First-principles data

[GGA-PBEsol] Sc5YN6 (space group C2/m), +3% uniaxial strain along [100], other dimensions held: near-Fermi-level density of states (DOS, window half-width ≈ 0.4 eV) = 0.041 states/eV per atom, strain energy = 11.86 meV per atom, uniaxial stress (tension positive) = 10.24 GPa
[r2SCAN meta-GGA] SnSi2Ge3 (space group Imm2): maximum first-shell bond length around tin = 2.644 Å
[GGA-PBEsol] CoTiO2Br2, sheet, +1% uniaxial strain in its plane, at right angles to a shortest lattice vector (remark: doubtful): work function φ = 5.75 eV
[MACE-MPA-0 (machine-learned potential)] delta3-molybdenum mononitride, -1% uniaxial strain parallel to [0001]: strain energy = 1.821 meV per atom, uniaxial stress (tension positive) = -5.877 GPa
[GGA-PBEsol] Al2B3N5 (space group No. 160): V/N = 7.7 Å³ per atom
[PET-OMat-S (machine-learned potential)] PdPtNi2Si4 (space group Pm): V/N = 13.7 Å³ per atom
[rev-vdW-DF2] FeNbSe4 (space group No. 187), +1.2% biaxial strain parallel to (0001): out-of-plane strain normal to (0001) = -0.589 %
[GGA-PBEsol] BaSrRu2O6 (space group No. 38), +1.6% uniaxial strain parallel to [100]: near-Fermi-level density of states (DOS, window half-width ≈ 0.2 eV) = 0.657 states/eV per atom, strain energy = 2.372 meV per atom, uniaxial stress (tension positive) = 4.006 GPa
[r2SCAN meta-GGA] rutile-type zirconium(IV) oxide: c33 = 467.6 GPa, c44 = 99.34 GPa, Poisson's ratio (Voigt–Reuss–Hill average) = 0.299 [experiment: ZrO2 (phase not stated): Poisson's ratio = 0.31 (298 K)]
[GGA-PBEsol] WCrSe6 (space group P4/mmm): near-Fermi-level density of states (DOS, window half-width ≈ 0.2 eV) = 0.995 states/eV per atom, spin polarization near the Fermi level = 39.49 %, maximum spin magnetic moment on a single atom = 1.968 Bohr magnetons
[GGA-PBE] Au3PdCu4Sn4 (space group No. 38), -0.75% uniaxial strain parallel to [100]: theoretical bandgap = 0.00 eV
[revTPSS] La2RuAlO6 (space group I4/m): near-Fermi-level density of states (DOS, window half-width ≈ 0.2 eV) = 0.408 states/eV per atom, spin polarization near the Fermi level = -93.28 %, maximum spin magnetic moment on a single atom = 0.726 Bohr magnetons